Computed values

[DFT (PBEsol)] Mn₂Pt₃Ti in Cmmm, orthorhombic (remark: not the ground state): formation enthalpy = -0.53 eV atom⁻¹